Calculated properties

formula	symmetry	case	functional	result
H2CdGeO4	Pm	-1% biaxial strain in the (001) plane	PBEsol	distance from H to its farthest first-shell neighbor 1.104 Å; perpendicular strain ε_⊥ along the (001) normal 0.787 %
ScAlTe2H2	Pmm2	at 16 GPa	PBEsol	distance from H to its farthest first-shell neighbor 1.923 Å; change in cell volume -18.17 %
Hf2ZrTi3H6	Pm	+2.4% uniaxial strain along [001]	PBE	distance from H to its farthest first-shell neighbor 2.405 Å; average transverse strain -0.678 %
KH2PO3Te	Cm	+1.2% uniaxial strain along [010]	r2SCAN	distance from H to its farthest first-shell neighbor 1.017 Å; average transverse strain -0.384 %
Mg4H7F	Amm2	-0.5% uniaxial strain along [010]	PBEsol	distance from H to its farthest first-shell neighbor 1.964 Å; average transverse strain 0.049 %